{"formula": "RbKZnTe", "sg": "F-43m", "xc": "PBEsol", "remark": "doubtful", "transverse speed of sound in a polycrystal [km/s]": 1.433, "elastic Debye temperature [K]": 144.3}